Simulation summary

compound  system  functional  remark  total ionisation cross section σ_ion for 100 eV electrons [Å²]  total ionisation cross section σ_ion for 200 eV electrons [Å²]  total ionisation cross section σ_ion for 500 eV electrons [Å²]  total ionisation cross section σ_ion for 1000 eV electrons [Å²]
gaseous AlCl2(OEt)  name: dichloro(ethoxo)aluminium  binary-encounter-Bethe (BEB) theory on Hartree-Fock orbitals with an ωB97M-V threshold  not checked against measurements  14.8  11.7  6.85  4.14
gaseous NbCl4(NHMe)  name: tetrachloro(methylamido)niobium  binary-encounter-Bethe (BEB) theory on Hartree-Fock orbitals with an ωB97M-V threshold  not checked against measurements; Hartree-Fock's electronic state may differ from DFT's  19.9  15.7  9.17  5.54
gaseous CuF(OH)  name: fluoro(hydroxo)copper  binary-encounter-Bethe (BEB) theory on Hartree-Fock orbitals with an ωB97M-V threshold  not checked against measurements; Hartree-Fock's electronic state may differ from DFT's  5.52  5.16  3.56  2.34
gaseous CH2ClBr  name: bromochloromethane  binary-encounter-Bethe (BEB) theory on Hartree-Fock orbitals with an ωB97M-V threshold  not checked against measurements  9.27  7.11  4.05  2.42
gaseous HfF4(AsH3)  name: (arsine)tetrafluorohafnium  binary-encounter-Bethe (BEB) theory on Hartree-Fock orbitals with an ωB97M-V threshold  not checked against measurements; Hartree-Fock's electronic state may differ from DFT's  11.0  9.61  6.14  3.86
gaseous MoOBr4  name: tetrabromooxomolybdenum  binary-encounter-Bethe (BEB) theory on Hartree-Fock orbitals with an ωB97M-V threshold  not checked against measurements; Hartree-Fock's electronic state may differ from DFT's  18.7  14.5  8.38  5.04
gaseous BH3(OMe2)  name: (dimethyl ether)trihydridoboron  binary-encounter-Bethe (BEB) theory on Hartree-Fock orbitals with an ωB97M-V threshold  not checked against measurements  9.89  7.92  4.67  2.84
gaseous HfCl4(NHMe2)  name: tetrachloro(dimethylamine)hafnium  binary-encounter-Bethe (BEB) theory on Hartree-Fock orbitals with an ωB97M-V threshold  not checked against measurements; Hartree-Fock's electronic state may differ from DFT's  22.4  17.7  10.3  6.23
gaseous PtOF2  name: difluorooxoplatinum  binary-encounter-Bethe (BEB) theory on Hartree-Fock orbitals with an ωB97M-V threshold  not checked against measurements; Hartree-Fock's electronic state may differ from DFT's  7.53  6.86  4.51  2.87
gaseous OsO2F2  name: difluorodioxoosmium  binary-encounter-Bethe (BEB) theory on Hartree-Fock orbitals with an ωB97M-V threshold  not checked against measurements; Hartree-Fock's electronic state may differ from DFT's  7.96  7.30  4.82  3.06
gaseous AsO(OH)  name: hydroxooxoarsenic  binary-encounter-Bethe (BEB) theory on Hartree-Fock orbitals with an ωB97M-V threshold  not checked against measurements  6.18  5.16  3.15  1.94
gaseous LaBr3  name: lanthanum tribromide  binary-encounter-Bethe (BEB) theory on Hartree-Fock orbitals with an ωB97M-V threshold  not checked against measurements; Hartree-Fock's electronic state may differ from DFT's  15.9  11.9  6.65  3.95
gaseous SiH3(vinyl)  name: vinylsilane  binary-encounter-Bethe (BEB) theory on Hartree-Fock orbitals with an ωB97M-V threshold  not checked against measurements  8.55  6.55  3.73  2.24
gaseous Sn(OMe)4  name: tetramethoxotin  binary-encounter-Bethe (BEB) theory on Hartree-Fock orbitals with an ωB97M-V threshold  not checked against measurements  20.1  16.6  10.0  6.16
gaseous CH2(SiCl3)2  name: bis(trichlorosilyl)methane  binary-encounter-Bethe (BEB) theory on Hartree-Fock orbitals with an ωB97M-V threshold  not checked against measurements  23.6  18.4  10.6  6.35
gaseous WO2I2  name: diiododioxotungsten  binary-encounter-Bethe (BEB) theory on Hartree-Fock orbitals with an ωB97M-V threshold  not checked against measurements; Hartree-Fock's electronic state may differ from DFT's  14.5  11.4  6.66  4.04
gaseous YBr3  name: yttrium tribromide  binary-encounter-Bethe (BEB) theory on Hartree-Fock orbitals with an ωB97M-V threshold  not checked against measurements; Hartree-Fock's electronic state may differ from DFT's  14.6  11.0  6.17  3.68
gaseous CF2=C=CF2  name: tetrafluoroallene  binary-encounter-Bethe (BEB) theory on Hartree-Fock orbitals with an ωB97M-V threshold  not checked against measurements  8.24  7.49  4.92  3.13
gaseous Mg(OH)2  name: dihydroxomagnesium  binary-encounter-Bethe (BEB) theory on Hartree-Fock orbitals with an ωB97M-V threshold  not checked against measurements  6.37  5.26  3.19  1.96
gaseous AlClBr2  name: dibromochloroaluminium  binary-encounter-Bethe (BEB) theory on Hartree-Fock orbitals with an ωB97M-V threshold  not checked against measurements  12.2  9.17  5.14  3.06
gaseous ScFCl2  name: dichlorofluoroscandium  binary-encounter-Bethe (BEB) theory on Hartree-Fock orbitals with an ωB97M-V threshold  not checked against measurements; Hartree-Fock's electronic state may differ from DFT's  9.73  7.89  4.73  2.90
gaseous RuO3  name: ruthenium trioxide  binary-encounter-Bethe (BEB) theory on Hartree-Fock orbitals with an ωB97M-V threshold  not checked against measurements; Hartree-Fock's electronic state may differ from DFT's  7.37  6.55  4.22  2.66
gaseous n-C5H12  name: pentane  binary-encounter-Bethe (BEB) theory on Hartree-Fock orbitals with an ωB97M-V threshold  not checked against measurements  13.3  10.5  6.14  3.71
gaseous MoOF2  name: difluorooxomolybdenum  binary-encounter-Bethe (BEB) theory on Hartree-Fock orbitals with an ωB97M-V threshold  not checked against measurements; Hartree-Fock's electronic state may differ from DFT's  6.86  6.24  4.09  2.59